Simulation summary

Compound	Symmetry	Case	Functional	Remark	Result
In5N2Sb3	Imm2	-	optB88-vdW	-	electronic DOS in a window of about ±0.2 eV centered on the Fermi energy 0.256 states/eV per atom
SrRuCuZn	No. 160	-	HSE06	-	electronic DOS in a window of about ±0.2 eV centered on the Fermi energy 0.391 states/eV per atom; Voigt–Reuss–Hill shear modulus 25.45 GPa; E_Hill 67.32 GPa; elastic modulus C11 145.5 GPa; elastic modulus C12 73.68 GPa; elastic modulus C13 16.32 GPa
Ni3InSnS2	No. 166	+1.5% biaxial strain in the (0001) plane, other dimensions held	HISS	-	electronic DOS in a window of about ±0.2 eV centered on the Fermi energy 0.280 states/eV per atom; strain energy 3.978 meV/atom; average in-plane stress (tensile positive) 2.618 GPa
Ti3Si5Ge	No. 5	-0.75% uniaxial strain along [100]	HSE06	-	electronic DOS in a window of about ±0.2 eV centered on the Fermi energy 0.322 states/eV per atom; strain energy 0.823 meV/atom; stress along the uniaxial loading direction (positive for tension) -2.501 GPa
HfRhPtZn	No. 119	-	HSE06	-	electronic DOS in a window of about ±0.2 eV centered on the Fermi energy 0.224 states/eV per atom; average Fermi velocity 9.158 10⁵ m/s
Ti2VSi2	No. 127	-	PBEsol	-	electronic DOS in a window of about ±0.2 eV centered on the Fermi energy 0.546 states/eV per atom
VPd2Au	No. 123	-	LDA	-	electronic DOS in a window of about ±0.2 eV centered on the Fermi energy 0.872 states/eV per atom; average Fermi velocity 4.175 10⁵ m/s
Sn2GePb	No. 187	+1.6% biaxial strain in the (10-10) plane	r2SCAN	-	electronic DOS in a window of about ±0.2 eV centered on the Fermi energy 0.152 states/eV per atom; strain energy 3.779 meV/atom; average in-plane stress (tensile positive) 1.212 GPa
HfV3Ga2C2	P3m1	-	BLYP	-	electronic DOS in a window of about ±0.2 eV centered on the Fermi energy 0.539 states/eV per atom
Sr2CuO2Cl2	No. 139	-	r2SCAN	-	electronic DOS in a window of about ±0.2 eV centered on the Fermi energy 0.119 states/eV per atom
Ba3NbO5	No. 71	-	r2SCAN	-	electronic DOS in a window of about ±0.2 eV centered on the Fermi energy 0.441 states/eV per atom
Zr3AlN	No. 63	+3% uniaxial strain along [010]	LDA	-	electronic DOS in a window of about ±0.2 eV centered on the Fermi energy 0.670 states/eV per atom; strain energy 7.266 meV/atom; stress along the uniaxial loading direction (positive for tension) 4.242 GPa
Sc2ZrTaN4	No. 10	+1.5% uniaxial strain along [001]	LDA	-	electronic DOS in a window of about ±0.2 eV centered on the Fermi energy 0.280 states/eV per atom
AlB3N3P	No. 44	-	rev-vdW-DF2	doubtful	electronic DOS in a window of about ±0.2 eV centered on the Fermi energy 0.168 states/eV per atom
TiCoSi	No. 189	-3% biaxial strain in the (10-10) plane	TM	-	electronic DOS in a window of about ±0.2 eV centered on the Fermi energy 0.747 states/eV per atom
Ti3Cu2Al4	No. 12	-	r2SCAN	-	electronic DOS in a window of about ±0.2 eV centered on the Fermi energy 0.549 states/eV per atom
Ta3Ti3Ir2	No. 155	on the lattice of Zr3Ti3Ir2	r2SCAN	-	electronic DOS in a window of about ±0.2 eV centered on the Fermi energy 0.815 states/eV per atom
W3Pt	No. 223	+1% biaxial strain in the (001) plane	HSE06	-	electronic DOS in a window of about ±0.2 eV centered on the Fermi energy 0.685 states/eV per atom
ScW5	No. 12	-	r2SCAN	-	electronic DOS in a window of about ±0.2 eV centered on the Fermi energy 0.651 states/eV per atom; Voigt–Reuss–Hill shear modulus 106.5 GPa; E_Hill 278.2 GPa; VRH Poisson's ratio 0.306; polycrystalline longitudinal sound velocity 4.847 km/s; v_t (polycrystal) 2.563 km/s
KPrS2	R-3m	-	PBEsol	doubtful: the cells may be in different spin or electronic states, so their differences needn't come from the stated change	electronic DOS in a window of about ±0.2 eV centered on the Fermi energy 2.058 states/eV per atom; average Fermi velocity 0.432 10⁵ m/s
Au6Ga	No. 148	-	HISS	-	electronic DOS in a window of about ±0.2 eV centered on the Fermi energy 0.226 states/eV per atom
Ta2HfSiC4	P3m1	on the lattice of Ta2TiSiC4	TM	-	electronic DOS in a window of about ±0.2 eV centered on the Fermi energy 0.439 states/eV per atom
ScAuTe2	No. 166	-	r2SCAN+rVV10	-	electronic DOS in a window of about ±0.2 eV centered on the Fermi energy 0.088 states/eV per atom
Rh4CuAl5	No. 123	+1.2% biaxial strain in the (001) plane	LAK	doubtful	electronic DOS in a window of about ±0.2 eV centered on the Fermi energy 0.251 states/eV per atom